DFT results

Ta<sub>3</sub>B<sub>2</sub> (#127) by rev-vdW-DF2 → mean density of states in a window of roughly ±0.4 eV centred on E<sub>F</sub> 0.293 states/eV per atom
AlPSSe<sub>3</sub> (#1), neutral Se-on-S antisite defect, 36-atom supercell by r²SCAN → computed largest E<sub>g</sub> near the Fermi energy 1.808 eV, computed energy of the lowest unoccupied state relative to the highest occupied state 1.808 eV
CaMg<sub>6</sub>Y (#123), neutral Y-on-Ca antisite defect, 32-atom supercell, referenced to the pure elements by r²SCAN-L (remark: doubtful: it includes the strain energy of another functional's geometry) → formation energy -0.14 eV
(100) BaCuCoF<sub>6</sub> surface (#5), t<sub>film</sub> = 11.2 Å by PBEsol → net magnetic moment μ 0.44 Bohr magnetons per atom
(100) Cs<sub>2</sub>RuO<sub>2</sub>Cl<sub>4</sub> surface (#139), t<sub>film</sub> = 14.5 Å by HISS+SOC → IP 8.30 eV
(100) LaGa<sub>2</sub>Al<sub>4</sub> surface (#65), t<sub>film</sub> = 8.5 Å by PBEsol → surface formation energy 0.98 J/m2
Fe6CoNi5Pt2 (Amm2) by EAM (force field) → G<sub>Hill</sub> 58.52 GPa, E<sub>VRH</sub> 157.8 GPa, ω<sub>max</sub>(Γ) of the simulation cell 323.4 cm⁻¹, Voigt-Reuss-Hill Poisson ratio ν<sub>VRH</sub> 0.348, longitudinal wave speed c<sub>L</sub> in a polycrystal 4.748 km/s, v<sub>t</sub> (polycrystal) 2.293 km/s
Ti<sub>3</sub>Sn (#221), Na replacing Sn, 1/8 substitution by r²SCAN+SOC → mean density of states in a window of roughly ±0.4 eV centred on E<sub>F</sub> 1.273 states/eV per atom
Bi<sub>2</sub>AsTe (#166), neutral As-on-Bi antisite defect, 32-atom supercell, referenced to the pure elements by PBEsol → formation energy 0.44 eV
K<sub>2</sub>GeCl<sub>6</sub> (#87), neutral H at an interstitial site, 36-atom supercell by r²SCANh → computed energy of the lowest unoccupied state relative to the highest occupied state 0.907 eV, total spin magnetic moment of the cell 1 Bohr magnetons, highest spin magnetic moment among all atomic sites 0.262 Bohr magnetons
W2RuIr4Cu (P3m1) by MACE-MPA-0 (machine-learned potential) → average volume per atom 14.5 Å3/atom
Ti<sub>5</sub>SbP<sub>2</sub> (#140), Cl replacing P, 25% Cl doping by WC → mean density of states in a window of roughly ±0.4 eV centred on E<sub>F</sub> 0.629 states/eV per atom
(10-10) ScHf<sub>2</sub>N<sub>3</sub> surface (#164), t<sub>film</sub> = 11.0 Å by r²SCAN+SOC → vacuum work function 4.18 eV
HfTiCr<sub>6</sub>C<sub>4</sub>N<sub>4</sub> (#2) by r²SCAN → mean density of states in a window of roughly ±0.4 eV centred on E<sub>F</sub> 0.490 states/eV per atom, mixing enthalpy with respect to C2/m HfCr<sub>3</sub>C<sub>2</sub>N<sub>2</sub> and C2/m TiCr<sub>3</sub>C<sub>2</sub>N<sub>2</sub> 6.401 meV per atom
Mg<sub>2</sub>AgAuO<sub>4</sub> (#65) by r²SCAN → computed band gap 0.00 eV
NiAl<sub>2</sub>O<sub>4</sub> (#141), Au replacing Ni, 1/4 substitution by PBEsol → mean density of states in a window of roughly ±0.4 eV centred on E<sub>F</sub> 0.399 states/eV per atom, spin polarisation in the vicinity of the Fermi level -77.41 %, total spin magnetic moment of the cell 6.983 Bohr magnetons, highest spin magnetic moment among all atomic sites 1.641 Bohr magnetons